formula & space group & system & method & remark & result \\
\hline
hexagonal boron nitride & P$\bar{6}$m2, no. 187 & neutral missing N atom (v$_\text{N}$) (site 2 of 2), periodic cell with 48 atoms & SCAN & - & total spin magnetic moment of the cell 1 Bohr magnetons; largest on-site spin moment 0.099 Bohr magnetons \\
gallium germanium telluride & - & neutral missing Ga atom (v$_\text{Ga}$) in a sheet, periodic cell with 24 atoms & DFT-PBE & doubtful & total spin magnetic moment of the cell 0.336 Bohr magnetons; largest on-site spin moment 0.135 Bohr magnetons \\
gamma-yttrium pyrosilicate & - & Zr incorporated on the Y sublattice (Zr$_\text{Y}$), 25% Zr-doped & DFT-PBEsol & - & total spin magnetic moment of the cell 0.998 Bohr magnetons \\
LiVO3 & R-3 & Pb substituting for Li, 25% Pb & DFT-PBEsol & - & total spin magnetic moment of the cell 1 Bohr magnetons; largest on-site spin moment 0.367 Bohr magnetons \\